hexagonal ditungsten nitride [P63/mmc, No. 194]
functional: DFT (PBEsol)
near-Fermi-level density of states (DOS, window half-width ≈ 0.4 eV): 0.549 states/eV per atom

tetragonal Co4PdSe8 [I-4m2, No. 119], aluminum substitutional on cobalt, 1 in 8
functional: DFT (PBEsol)
substitutional energy: -0.55 eV

triclinic magnesium titanate [P-1, No. 2], (100) facet, 15.1 Å film
functional: HSE06 hybrid DFT
computed Eg^dir: 5.252 eV
observed: bulk MgTiO3 (R-3): band gap = 3.7 eV (298 K)

orthorhombic AgCrTiS4 [I212121, No. 24], neutral silver vacancy defect, 28-atom cell
functional: DFT (PBEsol)
average outward relaxation of the first-neighbor shell around the defect: -0.131 angstrom
displacement d_max of the most displaced host atom: 0.292 angstrom

trigonal ZrNb3Al2C2 [P3m1, No. 156]
functional: r2SCAN meta-GGA
formation energy: -0.66 eV/atom

orthorhombic BaPb4Se5 [Immm, No. 71], (010) facet, 9.3 Å film
functional: HSE06 hybrid DFT
⟨dNN⟩: 3.035 angstrom
slab thickness between the outermost nuclei: 6.348 angstrom
closest atom–atom distance: 2.947 angstrom

orthorhombic ScPtGaAl [Cmc21, No. 36]
functional: HSE06 hybrid DFT
computed E_gap: 0.00 eV

monoclinic MgTiNb2O8 [C2, No. 5], germanium substitutional on niobium (8-fold site), 1 in 4
functional: r2SCAN meta-GGA
computed largest eigenvalue gap in the neighborhood of the Fermi level: 2.951 eV
computed energy of the lowest unoccupied state relative to the highest occupied state: 0.000 eV

triclinic La2YIn3Se5S [P1, No. 1]
functional: r2SCAN meta-GGA
CBM effective mass: 0.78 mₑ

tetragonal ZrNi2Si2 [I4/mmm, No. 139], zinc substitutional on silicon, 1 in 10
functional: optB86b-vdW
near-Fermi-level density of states (DOS, window half-width ≈ 0.4 eV): 0.642 states/eV per atom

monoclinic MnAu6Ag2 [C2/m, No. 12], (100) facet, 8.6 Å film
functional: MS-B86bl
remark: doubtful
near-EF spin polarization: 1.58 %

tetragonal Cd7S5Se2 [I-4m2, No. 119], antimony substitutional on selenium, 1 in 4
functional: DFT-LDA
remark: doubtful: it includes the strain energy of another functional's geometry
substitutional energy: 2.00 eV

orthorhombic CsSrCO3F [Amm2, No. 38]
functional: HSE06 hybrid DFT
computed largest eigenvalue gap in the neighborhood of the Fermi level: 6.072 eV
computed energy of the lowest unoccupied state relative to the highest occupied state: 6.072 eV

tetragonal CsNaTe [P4/nmm, No. 129], (100) facet, 10.5 Å film
functional: HSE06 hybrid DFT
computed E_gap: 2.49 eV

orthorhombic Hf3Pt2PdZnIn2 [Amm2, No. 38]
functional: vdW-DF-cx
computed E_gap: 0.00 eV

tetragonal CePtSi [I41md, No. 109], (100) facet, 6.1 Å film
functional: DFT (PBEsol)
work function Φ: 3.69 eV

monoclinic PuPt5 [Cm, No. 8], gold substitutional on platinum (site 3 of 3), 1 in 30
functional: PET-OMat-S (machine-learned potential)
substitutional energy: 0.36 eV

orthorhombic Cd2HgZnSe4 [Amm2, No. 38], neutral selenium vacancy defect (next to 2 Cd and 2 Zn), 32-atom cell, from the pure elements
functional: HSE06 hybrid DFT
remark: doubtful: it includes the strain energy of another functional's geometry
formation energy E_f: 3.14 eV

orthorhombic MnFe3Co3 [Fmm2, No. 42], platinum substitutional on iron (site 1 of 3), 16.7% Pt
functional: r2SCAN meta-GGA
near-Fermi-level density of states (DOS, window half-width ≈ 0.4 eV): 0.723 states/eV per atom
near-EF spin polarization: -28.96 %
M_tot per cell: 30.61 Bohr magnetons
largest local magnetic moment (spin contribution): 2.972 Bohr magnetons

rhombohedral Co2Cu2Al [R-3m, No. 166], (10-11) facet, 8.8 Å film
functional: HSEsol
remark: doubtful
work function Φ: 4.18 eV

tetragonal YSc2InC [P4/mmm, No. 123]
functional: DFT (PBEsol)
compression modulus: 97 GPa

orthorhombic In7Sn5 [Pmm2, No. 25], aluminum substitutional on tin (next to 6 In and 6 Sn), 20% Al
functional: DFT (PBEsol)
remark: doubtful
near-Fermi-level density of states (DOS, window half-width ≈ 0.4 eV): 0.449 states/eV per atom

scheelite-type lanthanum arsenate, antimony substitutional on arsenic, 1 in 10
functional: DFT-LDA
remark: doubtful: it includes the strain energy of another functional's geometry
substitutional energy: 0.85 eV

monoclinic Sc5S2 [C2/c, No. 15]
functional: HSE06 hybrid DFT
remark: doubtful: it includes the strain energy of another functional's geometry
formation energy: -1.12 eV/atom

ZrPd2In [Fm-3m], (110) surface, 9.2 Å film
functional: WC
remark: doubtful: it includes the strain energy of another functional's geometry
surface formation energy: 1.51 J/m²

GdNiAl [P-62m]
functional: SevenNet-0 (machine-learned potential)
arithmetic mean of the Voigt and Reuss shear moduli: 21.99 GPa
aggregate Young's modulus Y (VRH): 61.08 GPa
elastic stiffness constant C11: 118.1 GPa
elastic stiffness constant C12: 70.89 GPa
elastic stiffness constant C13: 84.90 GPa
elastic stiffness constant C33: 107.2 GPa

trigonal Zn2Al3 [P-3m1, No. 164]
functional: DFT (PBEsol)
near-Fermi-level density of states (DOS, window half-width ≈ 0.2 eV): 0.371 states/eV per atom

cubic yttria [Ia-3, No. 206], tantalum substitutional on yttrium (site 1 of 2), 1 in 16
functional: DFT (PBEsol)
remark: doubtful: the cell isn't fully relaxed
substitutional energy: 4.94 eV

scheelite-type strontium tungstate, hafnium substitutional on tungsten, 25% Hf
functional: r2SCAN meta-GGA
remark: doubtful: the cells may differ in a second way, such as a distortion that only some of them made, so their differences needn't come from the stated change
largest local magnetic moment (spin contribution): 0.760 Bohr magnetons

cubic Fe3Ir [Fm-3m, No. 225]
functional: r²SCAN+rVV10
near-Fermi-level density of states (DOS, window half-width ≈ 0.4 eV): 0.435 states/eV per atom
near-EF spin polarization: -23.89 %
largest local magnetic moment (spin contribution): 3.066 Bohr magnetons

tetragonal Ta3Mo2 [I4/mmm, No. 139], manganese substitutional on molybdenum, 1 in 10
functional: r²SCAN+rVV10
near-Fermi-level density of states (DOS, window half-width ≈ 0.4 eV): 0.809 states/eV per atom

hexagonal lithium manganese borate [P-6, No. 174], zinc substitutional on lithium, 1 in 6
functional: r2SCAN meta-GGA
remark: not the ground state; doubtful: the moment doesn't fit the electron count, so bands are partly filled on this k-mesh
M_tot per cell: 30.28 Bohr magnetons
largest local magnetic moment (spin contribution): 4.337 Bohr magnetons